When the etch step *PtCl2 + *Cl → PtCl3(g) (the Pt is an adatom, and takes Cl from the terrace) on Pt(111) with 5.6×10¹⁴ Cl/cm² on its terrace (1.07 nm^2 surface supercell) is calculated with r²SCAN+rVV10 (remark: not checked against measurements; its electronic state is in doubt), the reaction energy to the adsorbed products, before desorption is -0.02 eV and the energy of reaction forming the adsorbed product, lowest-energy structure found is -0.23 eV. We ran harmonic transition-state theory on rev-vdW-DF2 on the cleavage of adsorbed CNH into adsorbed CN and one H adatom on the Si-terminated (021) face of TiSi<sub>2</sub> in the C49 structure (lattice constants ordered a < c < b) (remark: this method missed its lab check on barriers) and found that its lg(k<sub>fwd</sub>/s⁻¹) at 200 °C is 4.5, its lg(k<sub>fwd</sub>/s⁻¹) at 300 °C is 6.2, its lg(k<sub>fwd</sub>/s⁻¹) at 400 °C is 7.4 and its base-10 logarithm of the per-site reverse rate constant in s⁻¹ at 300 °C and unit coverages is 4.8. We ran scalar-relativistic CCSD(T) on an isolated neutral Ag–Bi atom pair (lowest potential curve found, separated-atom asymptote set to zero) (remark: not checked against measurements) and found that its interaction energy at a separation of 0.7 Å is 1429.6 eV, its interaction energy at a separation of 0.8 Å is 852.0 eV, its interaction energy at a separation of 0.9 Å is 527.2 eV, its interaction energy at a separation of 1 Å is 336.4 eV and its interaction energy at a separation of 1.1 Å is 219.1 eV. When the gas-phase dissociative electron attachment e⁻ + Ru(O)H2 → RuH2 + O⁻ is calculated with r²SCAN-D4//ωB97X-D3(BJ) (remark: not checked against measurements), the minimum energy thermochemically required for the reaction at 0 K is 4.01 eV. We ran r2SCAN meta-GGA on Si dangling bond with two Si and one O back bonds near the interface of Si(001) with a HfO<sub>2</sub>/SiO<sub>2</sub> stack (0.6 Å into the Si from interface 1, the upper (001) face of Si against SiO2, total charge 0, reaction: Si-H + HCl → Si-Cl + H2) (remark: one path at one site in one model; not checked against measurements) and found that its E<sub>a</sub>,fwd is 2.61 eV. We ran RPBE//rev-vdW-DF2 on atomic H adsorbed on Mo(110) precovered with 1.7 C6H6 per nm² (1.75 nm² cell) (remark: the same calculation in rev-vdW-DF2 missed its lab check on clean surfaces) and found that its formation energy relative to H<sub>2</sub>(g) is -0.50 eV. When Cl-covered AlN(10-10) at a coverage of 4.3 Cl atoms/nm², starting from the clean surface (0.93 nm^2 surface supercell) is calculated with rev-vdW-DF2//r²SCAN+rVV10 (remark: a rebuilt layer, which a real surface needn't reach), the change in the vacuum level from the unmodified surface, with potentials aligned deep in the slab is 1.54 eV. We ran r²SCAN+rVV10 on a free-standing (010) film of 5 cation layers cut from polar orthorhombic (Pca21) Hf0.5Zr0.5O2 (polar axis c, Hf and Zr in alternate planes, bare) (remark: not checked against measurements; the k-mesh can miss a band edge) and found that its IP (surface with the higher vacuum level) is 7.46 eV, its E<sub>vac</sub> − E<sub>VBM</sub> at the surface with the lower E<sub>vac</sub> is 7.15 eV, its higher-vacuum-level-side electron affinity is 3.53 eV, its electron affinity (EA) on the lower-vacuum-level side is 3.22 eV and its calculated VBM–CBM gap (counting any surface states) is 3.92 eV. When the point defect Zn<sub>i</sub> in cubic gallium phosphide (under the most favourable growth conditions for the dopant, Δμ_Zn = 0 eV relative to the elemental phase) is calculated with r²SCAN with HSE06 band edges (remark: a lower state may be missing; not checked against measurements), the charge-state +2 formation energy (E<sub>F</sub> at the VB maximum) is 0.72 eV and the charge-state -2 formation energy (E<sub>F</sub> at the VB maximum) is 8.23 eV. We ran PBE0-D3(BJ) on r²SCAN+rVV10 geometries on the reaction Ta-N + H2O → Ta-OH + H-N of one molecule with one Ta-N bond in Ta<sub>3</sub>N<sub>5</sub> in the amorphous state (breaking one 1.93 Å bond picked so that both TS and product lie low in energy, where the target Ta has 6 bonds to N and the outgoing N has 2 to Ta meeting at 145°) (remark: barely checked against measurements; a learned potential made the glass; other bonds change too; probably about 0.2 eV too low, to judge by coupled cluster on molecules; the search is unsure in glasses with a metal; the attacked bond doesn't fully break) and found that its barrier height ΔE‡ relative to the infinitely separated molecule and glass is -0.38 eV. When the point defect Ir<sub>Si</sub> in alpha-quartz silica (P3<sub>2</sub>21) (charge +1, atom: O with 1 Si at 1.69 Å and 1 Ir at 1.81 Å, 1.8 Å from the defect) is calculated with HSE06 ΔSCF on r²SCAN geometries (remark: such values missed their lab check), the E<sub>B</sub>(O 1s) − E<sub>B</sub>(O 1s, perfect crystal) is 1.60 eV. We ran r²SCAN+rVV10//rev-vdW-DF2 on Ni(NO)/Ni(111) (remark: the same calculation in rev-vdW-DF2 missed its lab check; a ligand is bound by another atom than usual) and found that its E<sub>f</sub> (vs. Ni(s), NH<sub>3</sub>(g), H<sub>2</sub>O(g), H<sub>2</sub>(g)) is 3.00 eV. We ran r²SCAN + a Boltzmann size-effect model on hexagonal SnCu<sub>3</sub> (P6<sub>3</sub>/mmc) ((0001)-oriented single crystal, current direction [11-20], completely diffuse boundary scattering at the surfaces) (remark: not checked against measurements; its bulk resistivity comes from a calculation that missed its lab check) and found that its resistivity at 295 K for a film thickness of 5 nm is 14.0 μΩ·cm, its resistivity at 295 K for a film thickness of 10 nm is 11.2 μΩ·cm and its resistivity at 295 K for a film thickness of 20 nm is 9.49 μΩ·cm. We ran PBE0-D3(BJ)/SMD//B3LYP-D4 with 12 explicit outer waters on Cu(H<sub>2</sub>O)<sub>4</sub>+ + C<sub>5</sub>H<sub>5</sub>N = Cu(C<sub>5</sub>H<sub>5</sub>N)(H<sub>2</sub>O)<sub>2</sub>+ + 2 H<sub>2</sub>O (in water) (ligand, in any protonation state: pyridine) (remark: the same calculation in ωB97M-V/SMD missed its lab check; the method's mean absolute error on like measurements is 2.2 log units) and found that its binding constant expressed as log10 K at 25 °C is 5.8. When oxygen vacancy with 2 incorporated fluorine atoms near the interface of amorphous HfO<sub>2</sub> on amorphous SiO<sub>2</sub> (at a depth of 0.3 Å in amorphous HfO<sub>2</sub> from interface 1) is calculated with HSE06 hybrid DFT (remark: one site in one model; a lower structure may be missing; not checked against measurements), the reaction energy of passivation with F<sub>2</sub> as the atomic reservoir, E<sub>F</sub> at midgap of amorphous HfO<sub>2</sub> (negative if exothermic) is -8.31 eV and the E<sub>pass</sub> for passivation with 2 HF molecules and H<sub>2</sub> evolution, negative if exothermic, E<sub>F</sub> = midgap of amorphous HfO<sub>2</sub> is -2.50 eV. We ran HSE06 on r²SCAN geometries on an O atom (neighbours Ga at 1.78 Å (which has 3 O), Zn at 1.93 Å (4 O), Zn at 1.99 Å (4 O); 2.95 Å from the defect) at an O vacancy (charge +1; the missing O was bonded to 2 Ga and 1 Zn; nearest metals Ga at 1.7 Å, Ga at 1.7 Å, Zn at 2.2 Å, Zn at 2.7 Å and Zn at 3.6 Å) in a-GaZnO (Ga:Zn = 1:2) (remark: not checked against measurements; a learned potential made the glass; this form is never the stable one in HSE06) and found that its isotropic hyperfine interaction constant of the ¹⁷O nucleus is -19.1 MHz, its principal ¹⁷O hyperfine coupling constant of smallest magnitude is -7.5 MHz, its intermediate-magnitude ¹⁷O A-tensor principal component is -7.9 MHz and its principal ¹⁷O hyperfine coupling constant of largest magnitude is -41.8 MHz. When Mg on In's site in bixbyite In2O3 (Ia-3) (C2-symmetric In site, charge -1) is calculated with GGA-PBEsol, the Mg self-force constant along the softest principal axis is 6.2 eV/Å², the intermediate principal value of the onsite force-constant tensor Φ<sub>ii</sub> of the magnesium atom is 7.8 eV/Å² and the maximum principal value of the onsite force-constant tensor Φ<sub>ii</sub> of the magnesium atom is 8.4 eV/Å². We ran transition-state theory on r²SCAN+rVV10 (no better than guessing on published processes) on the initial uptake of Mo(C6H6)2 after the inhibitor (dimethylamino)trimethylsilane (100 Pa; a full layer wherever it stays) on clean Mo(110) vs. amorphous SiO<sub>2</sub> with 4.1 OH/nm² (under 10 Pa of precursor) (remark: this method missed its lab check on sticking probabilities; first steps on ideal surfaces, not a film's selectivity; one patch of a glass that a learned potential made; the limits are for a further step that takes 1 s or no time; the slab has a lower form; this approach missed its lab check on selectivity; uptake on Mo(110) is rough; uptake on SiO2 is rough) and found that its lower limit of log_10[R<sub>uptake</sub>(Mo(110))/R<sub>uptake</sub>(SiO<sub>2</sub>)] at 150 °C is 31.0, its lower limit of log_10[R<sub>uptake</sub>(Mo(110))/R<sub>uptake</sub>(SiO<sub>2</sub>)] at 250 °C is 25.0, its upper limit of log10(R_Mo(110)/R_SiO<sub>2</sub>) for uptake at 150 °C is 32.1 and its upper limit of log10(R_Mo(110)/R_SiO<sub>2</sub>) for uptake at 250 °C is 28.5. When a vacuum-separated ZrO<sub>2</sub> (001) slab containing 4 cation layers and constructed from the monoclinic structure (space group P21/c) (nothing adsorbed on either face) is calculated with one-shot HSE06 on r²SCAN+rVV10 orbitals and geometries (remark: this method missed its lab check; the k-mesh can miss a band edge), the ionisation potential from the bulk valence band maximum averaged over the two faces is 8.38 eV. We ran r²SCAN-D4//ωB97X-D3(BJ) on the gas-phase dissociative electron attachment e⁻ + CH2Cl2 → CHCl2 + H⁻ (remark: not checked against measurements) and found that its minimum energy thermochemically required for the reaction at 0 K is 3.12 eV. We ran r2SCAN meta-GGA on one impact of a neutral 25 eV Cl atom on adsorbate-free Cu(111) (incident along the normal, on a line that passes 0.71 Å from Cu at the top and 1.90 Å from Cu at the top, slab at 0 K, at the moment of the greatest force on the projectile) (remark: not checked against measurements; one trajectory, not a mean) and found that its potential energy with respect to the substrate at rest and the projectile at infinite separation is 10.86 eV. When an O atom (bonded to 1 Ga and 2 Zn; 3.48 Å from the defect) at an O vacancy (charge +2; the missing O was bonded to 1 Ga and 2 Zn; nearest metals Zn at 2.0 Å, Ga at 2.0 Å, Zn at 2.5 Å, Zn at 3.2 Å and Ga at 3.2 Å) in a-GaZnO (Ga:Zn = 1:5) is calculated with r2SCAN meta-GGA (remark: not checked against measurements; a learned potential made the glass; without the cell's charged background, about 0.2 eV higher per unit of positive charge; with the core hole its sign may differ), the O 1s binding energy shift in the initial-state approximation, relative to the O mean in the pristine film is 0.41 eV and the defect-induced initial-state shift in the O 1s binding energy of the same atom is 0.56 eV. When the HF-assisted hydrolysis of the Si–F bond in Si(OH)<sub>3</sub>-F in aqueous solution (explicit solvation by 3 further H2O, 1 mol dm⁻³ etchant, by an associative mechanism) is calculated with DLPNO-CCSD(T)/CBS//B3LYP-D4 plus ωB97M-V/SMD solvation (remark: this method missed its lab check), the complexation free energy at 25 °C (reactant complex minus separated reactants) is 23.5 kJ mol⁻¹, the Gibbs activation energy ΔG‡ of TS1 measured from the separate reactants (3 H transfers with formation of the Si-O bond, 25 °C) is 70.9 kJ mol⁻¹, the G(adduct intermediate) − G(separated reactants) at 25 °C is 62.3 kJ mol⁻¹, the G(TS2) − G(separated reactants) for Si–F bond breaking with H transfer at 25 °C is 88.5 kJ mol⁻¹ and the relative free energy of the product complex (PC) at 25 °C, with the sum of the isolated reactants set to zero is 46.3 kJ mol⁻¹. When the etch step (*Si)Si(OH)3 + H2O(g) → *SiH + Si(OH)4(g) (H2O breaking the last Si-Si back bond; once the site has reacted with 2 H2O) on Si(100)-(2×1), with one H on each dimer atom (1.18 nm² cell) is calculated with RPBE//r²SCAN+rVV10 (remark: not checked against measurements), the adsorption energy of the reactant in the initial state, negative when bound is -0.16 eV, the reaction energy from the separated reactants to the separated products is -1.63 eV, the reaction energy from the separated reactants to the adsorbed products, before desorption is -1.28 eV and the desorption energy (E<sub>des</sub>) of the gas-phase product is -0.35 eV. When the gas-phase ion-pair formation e⁻ + Si(tBu)Cl2 → Si(tBu)Cl⁺ + Cl⁻ + e⁻ is calculated with B2GP-PLYP-D3(BJ)//ωB97X-D3(BJ) (remark: not checked against measurements), the minimum energy thermochemically required for the reaction at 0 K is 7.87 eV. When CH2CCH2 adsorbed on Mo/N-terminated β-Mo2N(001) is calculated with detailed balance with unit sticking on optB88-vdW//rev-vdW-DF2 (remark: the same calculation in rev-vdW-DF2 missed its lab check on binding energies), the log10 of the thermal desorption rate constant k<sub>des</sub> in s⁻¹ at 200 °C is -12.4, the log10 of the thermal desorption rate constant k<sub>des</sub> in s⁻¹ at 300 °C is -7.1 and the log10 of the thermal desorption rate constant k<sub>des</sub> in s⁻¹ at 400 °C is -3.4. When SiO adsorbed on Al-terminated γ-TiAl(110) is calculated with detailed balance with unit sticking on r²SCAN+rVV10//rev-vdW-DF2 (remark: the same calculation in rev-vdW-DF2 missed its lab check on binding energies; some starts fell apart, so it may be short-lived; the slab's lower magnetic state isn't used), the log10 of the thermal desorption rate constant k<sub>des</sub> in s⁻¹ at 200 °C is -17.9, the log10 of the thermal desorption rate constant k<sub>des</sub> in s⁻¹ at 300 °C is -11.9 and the log10 of the thermal desorption rate constant k<sub>des</sub> in s⁻¹ at 400 °C is -7.8. When perovskite SrHfO<sub>3</sub> with 1 Hf replaced by Nb and 1 O by N in a supercell of 8 formula units (lowest-energy configuration found, zero stress, space group P1) is calculated with DFT-LDA (remark: not checked against measurements), the calculated VBM–CBM gap is 2.71 eV. We ran GGA-PBEsol on the anatase phase of TiO<sub>2</sub> ((001) film strained 50% of the way to the lattice of SrVO3, space group I41/amd, the ideal anatase cell's axes a ≤ b) (remark: the same calculation in r2SCAN+rVV10 missed its lab check; r2SCAN+rVV10 missed a lab check of how strain shifts anatase's soft mode) and found that its wavenumber of the soft transverse optical phonon polarised along a is 213 cm⁻¹, its wavenumber of the soft transverse optical phonon polarised along b is 213 cm⁻¹, its frequency of the c-polarised soft phonon is 330 cm⁻¹, its fractional soft-mode contribution to ε<sub>ion</sub> along a is 0.87, its Δε<sub>soft</sub>/ε<sub>ion</sub> along b is 0.87 and its proportion of the ionic dielectric response along c arising from the soft phonon is 1. When the reaction CHOH* → HCO* + H* on N/Ti-terminated TiN(100) is calculated with harmonic transition-state theory on rev-vdW-DF2 (remark: this method missed its lab check on barriers), the lg(k<sub>fwd</sub>/s⁻¹) at 200 °C is 8.7, the lg(k<sub>fwd</sub>/s⁻¹) at 300 °C is 9.4, the lg(k<sub>fwd</sub>/s⁻¹) at 400 °C is 9.9 and the base-10 logarithm of the per-site reverse rate constant in s⁻¹ at 300 °C and unit coverages is 7.2. We ran scalar-relativistic ωB97M-V on an isolated neutral Na–Pt atom pair (lowest potential curve found, separated-atom asymptote set to zero) (remark: not checked against measurements; lacks spin-orbit coupling, which matters here) and found that its interaction energy at a separation of 0.9 Å is 157.8 eV, its interaction energy at a separation of 1 Å is 99.41 eV, its interaction energy at a separation of 1.1 Å is 62.90 eV, its interaction energy at a separation of 1.2 Å is 39.99 eV, its interaction energy at a separation of 1.3 Å is 25.07 eV and its interaction energy at a separation of 1.4 Å is 15.65 eV. When interstitial molecular N<sub>2</sub> in amorphous gallium zinc oxide (Ga:Zn = 1:1) (void-adjacent site where it sits as molecular N<sub>2</sub> in charge state 0, neither N bonded to a metal, E<sub>F</sub> at the CBM, relative to N<sub>2</sub> gas) is calculated with HSE06 hybrid DFT (remark: a learned potential made the glass; not checked against measurements; without dispersion; one site in one model), the E<sub>f</sub> (q = 0) is 1.46 eV.